formula; functional; shear modulus (Hill average) [GPa]; Young's modulus (Hill average) [GPa]; elastic constant C11 [GPa]; elastic constant C12 [GPa]; elastic constant C44 [GPa]
NaCl-type CaTe; DFT (PBE); 23.83; 58.99; 83.69; 14.41; 18.47